DFT results

## K2SnCl2I4 [C2/m, #12]
rev-vdW-DF2 results
remark: without LO-TO splitting
highest phonon wavenumber at q = 0 (without LO–TO splitting): 238 cm⁻¹

## Hg2Zn3Se4Te [R3m], at 2 GPa
Stillinger-Weber (force field) results
remark: without LO-TO splitting
highest phonon wavenumber at q = 0 (without LO–TO splitting): 327 cm⁻¹

## KCs4CuO2Se [P4/mmm]
MACE-MPA-0 (machine-learned potential) results
remark: without LO-TO splitting
highest phonon wavenumber at q = 0 (without LO–TO splitting): 609 cm⁻¹

## Au8Sn [I4/mmm, #139], at the lattice parameters of Pt8Sn
PBEsol results
remark: without LO-TO splitting
highest phonon wavenumber at q = 0 (without LO–TO splitting): 185 cm⁻¹

## B2AsSb [R3m, #160], at the lattice parameters of B2PSb
MACE-MPA-0 (machine-learned potential) results
remark: without LO-TO splitting
highest phonon wavenumber at q = 0 (without LO–TO splitting): 619 cm⁻¹

## MgPbSnS3 [P3m1]
PET-OMat-S (machine-learned potential) results
remark: without LO-TO splitting
highest phonon wavenumber at q = 0 (without LO–TO splitting): 266 cm⁻¹

## In2NP [Pmn2_1, #31]
r2SCAN results
remark: without LO-TO splitting
highest phonon wavenumber at q = 0 (without LO–TO splitting): 509 cm⁻¹

## CoZnSb [F-43m, #216]
MACE-MPA-0 (machine-learned potential) results
remark: without LO-TO splitting
highest phonon wavenumber at q = 0 (without LO–TO splitting): 178 cm⁻¹